Formula	Space group	Method	Remark	ω_max(Γ) [cm-1]
ZrMo5	Cmmm	PET-OMat-S (machine-learned potential)	without LO-TO splitting	250
Bi2Cd4O	I4/mmm, No. 139	SevenNet-0 (machine-learned potential)	doubtful: it relaxed to a cell whose proportions differ from the given one's by over 8%; without LO-TO splitting	324